First-principles data

Crystal; Case; Theory; Remark; Transition level above valence band of amorphous HfSiO4 (0/-1) [eV]; Transition level below conduction band of amorphous HfSiO4 (0/-1) [eV]
Si3≡Si• dangling bond near the HfSiO₄/Si(001) interface; 0.7 Å into the Si from interface 1, the upper (001) face of Si against HfSiO4; DFT-HSE06; "one site in one model; this method failed its lab check"; 3.69; 2.21